Within ωB97M-V//r2SCAN+rVV10 with a CCSD(T) cluster correction, the etch step (*O)2SiF2 + HF(g) + H2O(g) → (*O)SiF3 + *OH + H2O(g) (HF breaking the Si-O back bond, with H2O as the proton's relay; once the site has reacted with 1 HF) on α-cristobalite SiO2(101) with 4.9 single silanols per nm² (1.63 nm² cell) (remark: not checked against measurements) is found to have a pre-reaction coadsorption energy of both molecules, negative when bound of -1.09 eV, a reaction energy at infinite separation of both reactants and products of -0.30 eV, a reaction energy with products still adsorbed, relative to the separated reactants of -0.89 eV and an energy to desorb the gaseous product of 0.59 eV.
The etch step (*Si)SiF3 + HF(g) + H2O(g) → *SiH + H2O(g) + SiF4(g) (HF breaking the last Si-Si back bond, with H2O as the proton's relay) on Si(111) with a single hydrogen atom chemisorbed on each first-layer silicon atom (computational cell spanning 1.15 nm² in the surface plane) was studied in RPBE//r2SCAN+rVV10 (remark: not checked against measurements), where its ΔE_ads of the co-adsorbed reactant pair (negative if favorable) equals -0.26 eV, its energy of reaction for infinitely separated reactants and products equals -1.27 eV, its relative energy of the adsorbed product state (separated reactants = 0) equals -1.09 eV and its energy change on desorption of both gaseous product molecules equals -0.18 eV.
The etch step *TiF + *O + HF(g) + HF(g) → *TiF-F + *O-H + HF(g) (HF splitting its H-F bond over TiF and O, with a second HF as the proton's relay) on surface-fluorinated rutile TiO2(110) with F coverages of 5.2 nm⁻² (terminal) and 5.2 nm⁻² (bridging) (simulation cell with a 1.15 nm² cross-section parallel to the surface) was studied in rev-vdW-DF2//r2SCAN+rVV10 (remark: not checked against measurements; sensitive to the slab's thickness; the surface is metastable, as it has a lower form), where its pre-reaction coadsorption energy of both molecules, negative when bound equals -0.56 eV, its reaction energy at infinite separation of both reactants and products equals 0.73 eV and its reaction energy with products still adsorbed, relative to the separated reactants equals 0.40 eV.
Within RPBE//r2SCAN+rVV10, the etch step (*Ge)(*GeH)2GeF + HF(g) + NH3(g) → (*Ge)(*GeH)GeF2 + *GeH2 + NH3(g) (HF breaking the Ge-Ge chain bond, with NH3 as the proton's relay) on Ge(110) with a single hydrogen atom chemisorbed on each first-layer germanium atom (computational cell spanning 1.36 nm² in the surface plane) (remark: not checked against measurements) is found to have a ΔE_ads of the co-adsorbed reactant pair (negative if favorable) of -0.50 eV, an energy of reaction for infinitely separated reactants and products of 1.02 eV, a relative energy of the adsorbed product state (separated reactants = 0) of 1.04 eV and an E_des of the gaseous product of -0.02 eV.
The etch step *HfCl2 + *O + HF(g) + H2O(g) → *HfCl2-F + *O-H + H2O(g) (HF splitting its H-F bond over HfCl2 and O, with H2O as the proton's relay) on chlorinated m-HfO2(-111), terminal Cl 2.3 nm⁻², bridging Cl 6.9 nm⁻² (at a site where one Hf atom starts bonded to O at 1.98, O at 2.03, O at 2.06, O at 2.17, O at 2.31, Cl at 2.42, Cl at 2.73 Å, 1.31 nm² cell) was studied in r2SCAN+rVV10 (remark: not checked against measurements; includes the strain of a crowded layer), where its pre-reaction coadsorption energy of both molecules, negative when bound equals -0.90 eV, its reaction energy at infinite separation of both reactants and products equals 0.91 eV, its ΔE_rxn (separated reactants → separated products, most favourable site found) equals -1.27 eV and its reaction energy with products still adsorbed, relative to the separated reactants equals 0.16 eV.
Within HSE06-D3(BJ)//r2SCAN+rVV10, the etch step (*Ge)(*GeH)(*Si)Si(OH) + HF(g) + H2O(g) → (*Ge)(*GeH)(*Si)SiF + H2O(g) + H2O(g) (HF replacing OH, with H2O as the proton's relay) on slab of Si0.5Ge0.5(100) with OH and H bonded to the Si and Ge atoms of each dimer, respectively, on alternating sides of the row (reacting Si initially bonded to O (1.66 Å), Si (2.36 Å), Ge (2.40 Å) and Ge (2.47 Å), breaking the 1.66 Å bond, cell area 1.22 nm²) (remark: not checked against measurements; one random arrangement of the alloy) is found to have a ΔE_ads of the co-adsorbed reactant pair (negative if favorable) of -1.22 eV, an energy of reaction for infinitely separated reactants and products of -0.36 eV, a relative energy of the adsorbed product state (separated reactants = 0) of -1.07 eV and an energy change on desorption of both gaseous product molecules of 0.71 eV.
Within HSE06-D3(BJ)//r2SCAN+rVV10 with a CCSD(T) cluster correction, the etch step (*N)2(*NH)Si(CH3) + HF(g) + H2O(g) → (*N)2(*NH)SiF + CH4(g) + H2O(g) (HF replacing CH3, with H2O as the proton's relay) on (0001) surface of β-Si3N4 terminated by NH2 (6.0 nm⁻²) and NH (6.0 nm⁻²) (computational cell spanning 1.50 nm² in the surface plane) (remark: not checked against measurements) is found to have a ΔE_ads of the co-adsorbed reactant pair (negative if favorable) of -1.15 eV, an energy of reaction for infinitely separated reactants and products of -1.76 eV, a relative energy of the adsorbed product state (separated reactants = 0) of -2.17 eV and an energy change on desorption of both gaseous product molecules of 0.42 eV.
The etch step *Ga + *OH + HF(g) + H2O(g) → *Ga-F + H2O(g) + H2O(g) (HF turning OH into H2O, with H2O as the proton's relay, with its F going to Ga) on a-InGaZnO4 surface, OH coverage 6.9 nm⁻² (simulation cell with a 1.16 nm² cross-section parallel to the surface) was studied in ωB97M-V//r2SCAN+rVV10 (remark: not checked against measurements; one patch of a glass that a learned potential made; the surface is metastable, as it has a lower form), where its pre-reaction coadsorption energy of both molecules, negative when bound equals -1.55 eV, its reaction energy at infinite separation of both reactants and products equals -0.34 eV, its ΔE_rxn (separated reactants → separated products, most favourable site found) equals -0.38 eV, its reaction energy with products still adsorbed, relative to the separated reactants equals -1.68 eV and its energy required to desorb both product molecules into the gas phase equals 1.34 eV.